Calculated properties

Compound & Space group & Functional & Remark & Mixing energy relative to Cd$_4$Se$_3$Te and Cd$_4$S$_3$Te in the Pmm2 structure [meV/atom] \\
\hline
ordered CdSe$_{0.25}$S$_{0.5}$Te$_{0.25}$ & Pmm2 & HSE & doubtful: it includes the strain energy of another functional's geometry & 5.431 \\